Calculated properties

With a collision-limit estimate on ωB97M-V//PBE0-D3(BJ), we obtain for the gas-phase reaction MoCl3(NMe2)2 → MoCl2(NMe2)2 + Cl (remark: not checked against measurements; a ground state's spin is unsure) a log10 of an upper bound on the high-pressure rate constant in s⁻¹ (200 °C) of -12.7, a log10 of an upper bound on the high-pressure rate constant in s⁻¹ (300 °C) of -7.7 and a log10 of an upper bound on the high-pressure rate constant in s⁻¹ (400 °C) of -4.2.
With a collision-limit estimate on ωB97M-V//PBE0-D3(BJ), we obtain for the gas-phase reaction Zr(CH2Ph)Cl3 → ZrCl3 + CH2Ph (remark: not checked against measurements) a log10 of an upper bound on the high-pressure rate constant in s⁻¹ (200 °C) of -9.8, a log10 of an upper bound on the high-pressure rate constant in s⁻¹ (300 °C) of -4.7 and a log10 of an upper bound on the high-pressure rate constant in s⁻¹ (400 °C) of -1.2.
Calculations on the gas-phase reaction MgCp(NEtMe) → MgCp + NEtMe with a collision-limit estimate on r2SCAN-D4//PBE0-D3(BJ) (remark: not checked against measurements) yield a log10 of an upper bound on the high-pressure rate constant in s⁻¹ (200 °C) of -10.6, a log10 of an upper bound on the high-pressure rate constant in s⁻¹ (300 °C) of -5.6 and a log10 of an upper bound on the high-pressure rate constant in s⁻¹ (400 °C) of -2.0.
With a collision-limit estimate on PBE0-D3(BJ), we obtain for the gas-phase reaction Ir(Me-amd)(cod) → Ir(cod) + Me-amd (Me-amd: N,N'-dimethylacetamidinato, cod: 1,5-cyclooctadiene) (remark: not checked against measurements) a log10 of an upper bound on the high-pressure rate constant in s⁻¹ (200 °C) of -29.1, a log10 of an upper bound on the high-pressure rate constant in s⁻¹ (300 °C) of -20.4 and a log10 of an upper bound on the high-pressure rate constant in s⁻¹ (400 °C) of -14.2.
Calculations on the gas-phase reaction CoCl2(NH3) → CoCl2 + NH3 with a collision-limit estimate on ωB97M(2)//PBE0-D3(BJ) (remark: not checked against measurements) yield a log10 of an upper bound on the high-pressure rate constant in s⁻¹ (200 °C) of 4.4, a log10 of an upper bound on the high-pressure rate constant in s⁻¹ (300 °C) of 6.4 and a log10 of an upper bound on the high-pressure rate constant in s⁻¹ (400 °C) of 7.8.
Calculations on the gas-phase reaction CdI2 → CdI + I with a collision-limit estimate on ωB97M-V//PBE0-D3(BJ) (remark: not checked against measurements) yield a log10 of an upper bound on the high-pressure rate constant in s⁻¹ (200 °C) of -13.5, a log10 of an upper bound on the high-pressure rate constant in s⁻¹ (300 °C) of -8.1 and a log10 of an upper bound on the high-pressure rate constant in s⁻¹ (400 °C) of -4.4.
Calculations on the gas-phase reaction PCl2(NHtBu) → PCl2 + NHtBu with a collision-limit estimate on ωB97M-V//PBE0-D3(BJ) (remark: not checked against measurements) yield a log10 of an upper bound on the high-pressure rate constant in s⁻¹ (200 °C) of -16.2, a log10 of an upper bound on the high-pressure rate constant in s⁻¹ (300 °C) of -9.9 and a log10 of an upper bound on the high-pressure rate constant in s⁻¹ (400 °C) of -5.5.
With a collision-limit estimate on ωB97M-V//PBE0-D3(BJ), we obtain for the gas-phase reaction Cr(CO)5(NH3) → Cr(CO)5 + NH3 (remark: not checked against measurements) a log10 of an upper bound on the high-pressure rate constant in s⁻¹ (200 °C) of 5.4, a log10 of an upper bound on the high-pressure rate constant in s⁻¹ (300 °C) of 7.6 and a log10 of an upper bound on the high-pressure rate constant in s⁻¹ (400 °C) of 9.1.
With a collision-limit estimate on ωB97M-V//PBE0-D3(BJ), we obtain for the gas-phase reaction Zr(NEtMe)4 → Zr(NEtMe)3 + NEtMe (remark: not checked against measurements) a log10 of an upper bound on the high-pressure rate constant in s⁻¹ (200 °C) of -20.5, a log10 of an upper bound on the high-pressure rate constant in s⁻¹ (300 °C) of -13.4 and a log10 of an upper bound on the high-pressure rate constant in s⁻¹ (400 °C) of -8.3.
Calculations on the gas-phase reaction ZrFCl3 → ZrCl3 + F with a collision-limit estimate on ωB97M-V//PBE0-D3(BJ) (remark: not checked against measurements) yield a log10 of an upper bound on the high-pressure rate constant in s⁻¹ (200 °C) of -52.5, a log10 of an upper bound on the high-pressure rate constant in s⁻¹ (300 °C) of -40.4 and a log10 of an upper bound on the high-pressure rate constant in s⁻¹ (400 °C) of -32.0.
Calculations on the gas-phase reaction MoO2(OEt)2 → MoO2(OEt) + OEt with a collision-limit estimate on PBE0-D3(BJ) (remark: not checked against measurements) yield a log10 of an upper bound on the high-pressure rate constant in s⁻¹ (200 °C) of -22.6, a log10 of an upper bound on the high-pressure rate constant in s⁻¹ (300 °C) of -15.1 and a log10 of an upper bound on the high-pressure rate constant in s⁻¹ (400 °C) of -9.8.
With a collision-limit estimate on r2SCAN-D4//PBE0-D3(BJ), we obtain for the gas-phase reaction CF2Cl2 → CFCl2 + F (remark: not checked against measurements) a log10 of an upper bound on the high-pressure rate constant in s⁻¹ (200 °C) of -32.9, a log10 of an upper bound on the high-pressure rate constant in s⁻¹ (300 °C) of -24.0 and a log10 of an upper bound on the high-pressure rate constant in s⁻¹ (400 °C) of -17.8.
With a collision-limit estimate on r2SCAN-D4//PBE0-D3(BJ), we obtain for the gas-phase reaction AlMeCl2 → AlMeCl + Cl (remark: not checked against measurements) a log10 of an upper bound on the high-pressure rate constant in s⁻¹ (200 °C) of -36.8, a log10 of an upper bound on the high-pressure rate constant in s⁻¹ (300 °C) of -27.4 and a log10 of an upper bound on the high-pressure rate constant in s⁻¹ (400 °C) of -20.8.
Calculations on the gas-phase reaction IrF6 → IrF5 + F with a collision-limit estimate on CCSD(T)//PBE0-D3(BJ) (remark: not checked against measurements) yield a log10 of an upper bound on the high-pressure rate constant in s⁻¹ (200 °C) of -13.3, a log10 of an upper bound on the high-pressure rate constant in s⁻¹ (300 °C) of -7.8 and a log10 of an upper bound on the high-pressure rate constant in s⁻¹ (400 °C) of -3.9.
Calculations on the gas-phase reaction GaMe2(vinyl) → GaMe2 + vinyl with a collision-limit estimate on r2SCAN-D4//PBE0-D3(BJ) (remark: not checked against measurements) yield a log10 of an upper bound on the high-pressure rate constant in s⁻¹ (200 °C) of -17.4, a log10 of an upper bound on the high-pressure rate constant in s⁻¹ (300 °C) of -11.1 and a log10 of an upper bound on the high-pressure rate constant in s⁻¹ (400 °C) of -6.6.
With a collision-limit estimate on CCSD(T)//PBE0-D3(BJ), we obtain for the gas-phase reaction ReCp(CO)2(NCMe) → ReCp(CO)(NCMe) + CO (NCMe: acetonitrile) (remark: not checked against measurements; a ground state's spin is unsure) a log10 of an upper bound on the high-pressure rate constant in s⁻¹ (200 °C) of -11.3, a log10 of an upper bound on the high-pressure rate constant in s⁻¹ (300 °C) of -6.2 and a log10 of an upper bound on the high-pressure rate constant in s⁻¹ (400 °C) of -2.6.
Calculations on the gas-phase reaction Co(CO)2(NO)(NMe3) → Co(CO)(NO)(NMe3) + CO with a collision-limit estimate on ωB97M-V//PBE0-D3(BJ) (remark: not checked against measurements; the functionals disagree widely; spin-contaminated) yield a log10 of an upper bound on the high-pressure rate constant in s⁻¹ (200 °C) of 7.2, a log10 of an upper bound on the high-pressure rate constant in s⁻¹ (300 °C) of 9.2 and a log10 of an upper bound on the high-pressure rate constant in s⁻¹ (400 °C) of 10.6.
Calculations on the gas-phase reaction IrCp(C2H4)(CO) → IrCp(CO) + C2H4 with a collision-limit estimate on r2SCAN-D4//PBE0-D3(BJ) (remark: not checked against measurements; a ground state's spin is unsure) yield a log10 of an upper bound on the high-pressure rate constant in s⁻¹ (200 °C) of -8.1, a log10 of an upper bound on the high-pressure rate constant in s⁻¹ (300 °C) of -3.4 and a log10 of an upper bound on the high-pressure rate constant in s⁻¹ (400 °C) of -0.1.
Calculations on the gas-phase reaction SbMe2(NCO) → SbMe2 + NCO with a collision-limit estimate on r2SCAN-D4//PBE0-D3(BJ) (remark: not checked against measurements) yield a log10 of an upper bound on the high-pressure rate constant in s⁻¹ (200 °C) of -18.3, a log10 of an upper bound on the high-pressure rate constant in s⁻¹ (300 °C) of -11.9 and a log10 of an upper bound on the high-pressure rate constant in s⁻¹ (400 °C) of -7.5.
Calculations on the gas-phase reaction Ni(EtCp)2 → Ni(EtCp) + EtCp with a collision-limit estimate on ωB97M-V//PBE0-D3(BJ) (remark: not checked against measurements) yield a log10 of an upper bound on the high-pressure rate constant in s⁻¹ (200 °C) of -16.6, a log10 of an upper bound on the high-pressure rate constant in s⁻¹ (300 °C) of -10.1 and a log10 of an upper bound on the high-pressure rate constant in s⁻¹ (400 °C) of -5.5.
Calculations on the gas-phase reaction GeCl → Ge + Cl with a collision-limit estimate on ωB97M-V//PBE0-D3(BJ) (remark: not checked against measurements) yield a log10 of an upper bound on the high-pressure rate constant in s⁻¹ (200 °C) of -28.6, a log10 of an upper bound on the high-pressure rate constant in s⁻¹ (300 °C) of -21.0 and a log10 of an upper bound on the high-pressure rate constant in s⁻¹ (400 °C) of -15.7.
With a collision-limit estimate on ωB97M(2)//PBE0-D3(BJ), we obtain for the gas-phase reaction [GaCl2(NEtMe)]2 → 2 GaCl2(NEtMe) (remark: not checked against measurements) a log10 of an upper bound on the high-pressure rate constant in s⁻¹ (200 °C) of -5.5, a log10 of an upper bound on the high-pressure rate constant in s⁻¹ (300 °C) of -0.8 and a log10 of an upper bound on the high-pressure rate constant in s⁻¹ (400 °C) of 2.4.
Calculations on the gas-phase reaction NbO(OMe)3 → NbO(OMe)2 + OMe with a collision-limit estimate on ωB97M(2)//PBE0-D3(BJ) (remark: not checked against measurements) yield a log10 of an upper bound on the high-pressure rate constant in s⁻¹ (200 °C) of -30.0, a log10 of an upper bound on the high-pressure rate constant in s⁻¹ (300 °C) of -21.3 and a log10 of an upper bound on the high-pressure rate constant in s⁻¹ (400 °C) of -15.2.
Calculations on the gas-phase reaction WCl3 → WCl2 + Cl with a collision-limit estimate on CCSD(T)//PBE0-D3(BJ) (remark: not checked against measurements; a ground state's spin is unsure) yield a log10 of an upper bound on the high-pressure rate constant in s⁻¹ (200 °C) of -29.5, a log10 of an upper bound on the high-pressure rate constant in s⁻¹ (300 °C) of -21.4 and a log10 of an upper bound on the high-pressure rate constant in s⁻¹ (400 °C) of -15.7.